{"compound": "+2%-strained O-bridged Si dimer structure terminated by H (left) and Br (right)", "method": "DFT (PBE)", "destabilization energy from strain and crowding [eV per dimer]": 0.07, "ionization energy (IE) [eV]": 5.21}